* CaTi2S5 in C2, No. 5: r²SCAN+rVV10 (remark: doubtful: the gap is so narrow that the bands may be inverted) effective mass of electrons 1.41 mₑ